formula, system, method, remark, result
"Ge(100)-(2×1), with one H on each dimer atom", "band of the rock of CH3 bonded to C (mixed with the rock of CH3 bonded to N; the highest in wavenumber of 4 such; 3 modes per cell) at the reacting site after the step Ge-H* + Hf(NEtMe)4 → Ge-Hf(NEtMe)3* + HNEtMe, 1.3 nm² cell", rev-vdW-DF2, not checked against measurements; the product may have lower forms, IR intensity per cell with the field normal to the surface 2.6 km/mol
"Si(111), with one H on each top Si atom", "ordered monolayer of the alkyne C20H38 (Si-H* + R-C≡CH → Si-CH=CHR*, R = octadecyl), 5.21 molecules per nm², 2 per cell", rev-vdW-DF2, this kind of calculation missed its lab check; such tilts were far too large, average tail tilt angle from the surface normal 39.5 degrees